Relaxed structures from a DFT study of these cases:
- the reaction Si* + F* + CH3SH(g) → Si(SCH3)* + HF(g) at a top Si atom (originally bonded to 3 N and 1 F) on β-Si3N4(0001) with 6.0 F and 6.0 NH per nm²
- a top Si atom (originally bonded to 3 N and 1 F) carrying 1 SCH3 (the surface has 1 F fewer) on β-Si3N4(0001) with 6.0 F and 6.0 NH per nm²

They can include metastable forms and reference structures, such as a clean host or a free molecule. Learned potentials proposed many of the starting structures, and made any amorphous part.

A slab (CF8H30N60SSi45), relaxed in r2SCAN+rVV10 with the first 60 atoms held:
145
Lattice="13.1581 0 0 -6.5791 11.3953 0 0 0 27.5" pbc="T T F"
H 10.907 0.976 6
H 6.859 1.361 6
H 1.971 1.461 6
H 4.328 4.775 6
H 0.28 5.159 6
H 8.55 5.26 6
H -2.251 8.573 6
H 6.859 8.958 6
H 1.971 9.058 6
H 4.546 1.866 6.36
H -0.657 2.727 6.36
H 9.269 3.005 6.359
H -2.033 5.664 6.36
H 5.922 6.525 6.36
H 2.689 6.803 6.359
H 4.546 9.463 6.36
H -0.657 10.323 6.36
H -3.89 10.602 6.359
N 8.772 0 7.197
Si 10.487 0.212 7.197
Si 7.731 1.379 7.197
Si 1.52 2.207 7.197
N -0.203 2.392 7.197
N 4.609 2.426 7.197
N 8.752 2.779 7.197
N 2.193 3.798 7.197
Si 3.908 4.011 7.197
Si 1.152 5.177 7.197
Si 8.099 6.006 7.197
N -1.97 6.225 7.197
N 6.376 6.191 7.197
N 2.173 6.577 7.197
N -4.386 7.597 7.197
Si -2.672 7.809 7.197
Si 7.731 8.975 7.197
Si 1.52 9.804 7.197
N -0.203 9.989 7.197
N 4.609 10.023 7.197
N -4.406 10.375 7.197
N 4.386 0 8.649
N 10.985 1.02 8.649
N 1.97 1.372 8.649
N 6.783 1.406 8.649
Si 5.059 1.591 8.649
Si -1.152 2.42 8.649
Si 9.251 3.586 8.649
N -2.193 3.799 8.649
N 4.406 4.818 8.649
N 0.203 5.205 8.649
N 8.549 5.171 8.649
Si -1.52 5.389 8.649
Si 5.427 6.218 8.649
Si 2.672 7.384 8.649
N 4.386 7.597 8.649
N -2.173 8.617 8.649
N 1.97 8.969 8.649
N 6.782 9.003 8.649
Si 5.059 9.188 8.649
Si -1.152 10.017 8.649
Si -3.908 11.183 8.649
N 8.772 0 10.104
Si 10.488 0.202 10.091
Si 7.737 1.384 10.091
Si 1.511 2.206 10.106
N -0.218 2.385 10.104
N 4.618 2.414 10.105
N 8.755 2.791 10.102
N 2.194 3.795 10.099
Si 3.908 4 10.09
Si 1.162 5.18 10.09
Si 8.09 6.01 10.091
N -1.962 6.212 10.103
N 6.363 6.19 10.102
N 2.178 6.591 10.103
N -4.385 7.597 10.104
Si -2.669 7.798 10.092
Si 7.74 8.984 10.09
Si 1.509 9.808 10.091
N -0.219 9.985 10.104
N 4.621 10.013 10.104
N -4.404 10.393 10.103
N 10.95 1.027 11.535
N 6.79 1.367 11.535
N 4.376 4.832 11.527
N 0.212 5.171 11.53
N 8.574 5.192 11.533
N -2.205 8.62 11.536
N 1.995 8.996 11.535
N 6.792 8.964 11.532
N 1.98 1.393 11.564
Si 5.073 1.587 11.572
Si -1.161 2.407 11.568
Si 9.245 3.598 11.567
Si -1.502 5.385 11.567
Si 5.419 6.208 11.567
Si 2.665 7.4 11.57
Si 5.077 9.187 11.57
Si -1.165 10.002 11.57
Si -3.919 11.199 11.574
N 10.964 3.797 11.67
N 4.386 7.6 11.677
N -2.197 11.393 11.673
N 4.622 2.507 12.945
N 8.687 2.739 12.941
N 6.44 6.149 12.942
N -1.959 6.294 12.946
N 2.101 6.55 12.944
N -0.145 9.947 12.947
N 4.62 10.104 12.948
N -4.462 10.311 12.935
Si 10.457 0.232 12.977
Si 7.724 1.348 12.978
Si 1.543 2.214 13.04
N -0.152 2.362 12.951
Si 3.89 4.034 12.97
Si 1.152 5.148 12.971
Si 8.126 6.003 12.98
Si -2.689 7.82 12.98
Si 7.731 8.923 12.97
Si 1.541 9.812 12.979
N 2.203 3.809 13.089
N 8.778 7.579 13.133
N 2.189 11.392 13.131
H 4.71 2.008 13.822
H -0.624 2.64 13.802
H 9.119 3.03 13.809
H -1.924 5.772 13.812
H 5.972 6.381 13.81
H 2.541 6.83 13.812
H 4.593 9.558 13.801
H -0.612 10.193 13.811
H -3.973 10.581 13.784
F 4.347 4.875 14.247
F 0.196 5.111 14.248
F 6.766 8.89 14.243
F 10.907 1.074 14.256
F 6.77 1.328 14.255
F 8.62 5.182 14.255
F -2.236 8.662 14.256
F 2.049 8.998 14.254
H 0.167 0.012 14.561
S 2.142 1.387 14.92
C 0.696 0.394 15.429
H 0.028 1.009 16.027
H -5.519 10.955 16.025

A slab (CF8H30N60SSi45), relaxed in r2SCAN+rVV10 with the first 60 atoms held:
145
Lattice="13.1581 0 0 -6.5791 11.3953 0 0 0 27.5" pbc="T T F"
H 10.907 0.976 6
H 6.859 1.361 6
H 1.971 1.461 6
H 4.328 4.775 6
H 0.28 5.159 6
H 8.55 5.26 6
H -2.251 8.573 6
H 6.859 8.958 6
H 1.971 9.058 6
H 4.546 1.866 6.36
H -0.657 2.727 6.36
H 9.269 3.005 6.359
H -2.033 5.664 6.36
H 5.922 6.525 6.36
H 2.689 6.803 6.359
H 4.546 9.463 6.36
H -0.657 10.323 6.36
H -3.89 10.602 6.359
N 8.772 0 7.197
Si 10.487 0.212 7.197
Si 7.731 1.379 7.197
Si 1.52 2.207 7.197
N -0.203 2.392 7.197
N 4.609 2.426 7.197
N 8.752 2.779 7.197
N 2.193 3.798 7.197
Si 3.908 4.011 7.197
Si 1.152 5.177 7.197
Si 8.099 6.006 7.197
N -1.97 6.225 7.197
N 6.376 6.191 7.197
N 2.173 6.577 7.197
N -4.386 7.597 7.197
Si -2.672 7.809 7.197
Si 7.731 8.975 7.197
Si 1.52 9.804 7.197
N -0.203 9.989 7.197
N 4.609 10.023 7.197
N -4.406 10.375 7.197
N 4.386 0 8.649
N 10.985 1.02 8.649
N 1.97 1.372 8.649
N 6.783 1.406 8.649
Si 5.059 1.591 8.649
Si -1.152 2.42 8.649
Si 9.251 3.586 8.649
N -2.193 3.799 8.649
N 4.406 4.818 8.649
N 0.203 5.205 8.649
N 8.549 5.171 8.649
Si -1.52 5.389 8.649
Si 5.427 6.218 8.649
Si 2.672 7.384 8.649
N 4.386 7.597 8.649
N -2.173 8.617 8.649
N 1.97 8.969 8.649
N 6.782 9.003 8.649
Si 5.059 9.188 8.649
Si -1.152 10.017 8.649
Si -3.908 11.183 8.649
Si 10.488 0.203 10.092
Si 7.739 1.383 10.091
Si 1.509 2.204 10.106
N -0.219 2.387 10.103
N 4.621 2.414 10.102
N 8.751 2.794 10.102
N 2.193 3.793 10.108
Si 3.909 3.998 10.09
Si 1.16 5.179 10.092
Si 8.088 6.011 10.092
N -1.959 6.216 10.102
N 6.361 6.189 10.104
N 2.176 6.59 10.103
N -4.386 7.599 10.106
Si -2.669 7.8 10.091
Si 7.74 8.985 10.092
Si 1.51 9.806 10.092
N -0.218 9.981 10.103
N 4.622 10.013 10.104
N -4.401 10.392 10.102
N 2.193 11.393 10.103
N 10.945 1.032 11.534
N 6.794 1.369 11.534
N 4.375 4.826 11.532
N 0.21 5.167 11.533
N 8.567 5.197 11.536
N -2.204 8.621 11.537
N 1.994 8.992 11.536
N 6.794 8.979 11.539
N 1.98 1.384 11.56
Si 5.079 1.589 11.569
Si -1.17 2.415 11.563
Si 9.236 3.602 11.567
Si -1.505 5.386 11.566
Si 5.417 6.205 11.569
Si 2.664 7.396 11.57
Si 5.075 9.187 11.571
Si -1.159 10.001 11.571
Si -3.909 11.196 11.569
N 10.954 3.803 11.659
N 4.386 7.597 11.674
N -2.189 11.394 11.674
N -0.159 2.384 12.934
N 4.624 2.503 12.942
N 8.683 2.744 12.943
N 6.436 6.155 12.946
N -1.964 6.293 12.946
N 2.107 6.532 12.94
N -0.139 9.949 12.947
N 4.612 10.101 12.944
N -4.44 10.319 12.944
Si 10.462 0.232 12.978
Si 7.723 1.35 12.982
Si 1.53 2.191 13.035
Si 3.883 4.023 12.969
Si 1.146 5.135 12.976
Si 8.122 6.014 12.982
Si -2.691 7.819 12.979
Si 7.729 8.942 12.981
Si 1.548 9.813 12.981
N 8.771 0 13.133
N 2.193 3.787 13.124
N -4.384 7.592 13.137
H 4.512 1.932 13.774
H -0.653 2.48 13.812
H 9.122 3.032 13.809
H -1.947 5.763 13.809
H 5.969 6.405 13.809
H 2.546 6.814 13.808
H 4.652 9.584 13.814
H -0.601 10.216 13.807
H -3.843 10.456 13.754
F 4.334 4.87 14.249
F 6.765 8.919 14.25
F 10.923 1.073 14.254
F 6.769 1.322 14.257
F 0.199 5.124 14.261
F 8.62 5.193 14.256
F -2.237 8.669 14.251
F 2.049 8.992 14.253
S 2.054 1.187 14.859
H 3.063 3.207 15.814
H 1.29 3.252 15.914
C 2.169 2.616 15.994
H 2.21 2.189 16.994
